First-principles data

When the (0001) facet of Li3LuO3 (R-3) is calculated with r2SCAN meta-GGA, the semi-local DFT ionization potential (IP) is 3.97 eV and the electron affinity at the semilocal level is -1.12 eV.

When the (100) surface of ScGaO3 (C2/m) is calculated with r2SCAN meta-GGA, the semi-local DFT ionization potential (IP) is 6.65 eV and the electron affinity at the semilocal level is 2.47 eV.

When the (110) facet of MgS (F-43m) (atoms: as cut) is calculated with r2SCAN meta-GGA, the semi-local DFT ionization potential (IP) is 5.71 eV and the electron affinity at the semilocal level is 1.54 eV.

We ran r2SCAN meta-GGA on the (0001) facet of rosiaite-type CaSb2O6 and found that its semi-local DFT ionization potential (IP) is 5.89 eV and its electron affinity at the semilocal level is 2.22 eV.

We ran r2SCAN meta-GGA on the (101) facet of BaS3 (P-42_1m) (remark: about 1.3 eV more on a face of like energy) and found that its semi-local DFT ionization potential (IP) is 4.65 eV and its electron affinity at the semilocal level is 2.88 eV.

When the (110) facet of MgNbO4 (P-1) is calculated with r2SCAN+rVV10, the semi-local DFT ionization potential (IP) is 6.43 eV and the electron affinity at the semilocal level is 2.94 eV.

We ran r2SCAN+rVV10 on the (0001) facet of BiGeTe3 (R-3) (against: InP) and found that its semi-local DFT ionization potential (IP) is 5.01 eV and its electron affinity at the semilocal level is 4.38 eV.

When the (0001) facet of NiAsO3 (P-31m) (against: GaAs) is calculated with r2SCAN+U, the semi-local DFT ionization potential (IP) is 6.04 eV and the electron affinity at the semilocal level is 3.64 eV.

When the (-112) facet of Bi4O7 (P-1) is calculated with r2SCAN+rVV10, the semi-local DFT ionization potential (IP) is 6.22 eV and the electron affinity at the semilocal level is 4.53 eV.

When the (110) facet of chalcopyrite AgInS2 (I-42d) (atoms: as cut) is calculated with r2SCAN+rVV10, the semi-local DFT ionization potential (IP) is 5.29 eV and the electron affinity at the semilocal level is 4.42 eV.

When the (100) surface of double perovskite Ba2ScTaO6 (Fm-3m) (atoms: as cut, against: Si) is calculated with r2SCAN+rVV10 (remark: from the mean of two faces 2.2 eV apart), the semi-local DFT ionization potential (IP) is 4.72 eV, the electron affinity at the semilocal level is 1.08 eV, the E_c − E_c(Si) at the semilocal DFT level is 3.50 eV, the hole injection barrier from silicon without a hybrid functional is -0.59 eV and the minimum band offset relative to Si (semilocal DFT) is -0.59 eV.

When the (110) facet of chalcopyrite MgGeAs2 (against: GaAs) is calculated with r2SCAN meta-GGA, the semi-local DFT ionization potential (IP) is 5.21 eV and the electron affinity at the semilocal level is 3.99 eV.

When the (100) facet of perovskite BaSnO3 is calculated with r2SCAN+rVV10 (remark: from the mean of two faces 2.0 eV apart), the semi-local DFT ionization potential (IP) is 5.05 eV and the electron affinity at the semilocal level is 3.40 eV. In experiments on BaSnO3 (Pm-3m), the ionisation energy is 7.01 eV and the electron affinity is 3.91 eV.

We ran r2SCAN meta-GGA on the (11-20) surface of rhombohedral Al4C3 (R-3m) and found that its semi-local DFT ionization potential (IP) is 4.73 eV and its electron affinity at the semilocal level is 3.02 eV.

We ran r2SCAN meta-GGA on the (001) facet of Ta2Sb4O11 (P-1) and found that its semi-local DFT ionization potential (IP) is 4.96 eV and its electron affinity at the semilocal level is 1.83 eV.

When the (110) surface of Sc2TiO5 (Cmcm) is calculated with r2SCAN meta-GGA, the semi-local DFT ionization potential (IP) is 6.69 eV and the electron affinity at the semilocal level is 3.07 eV.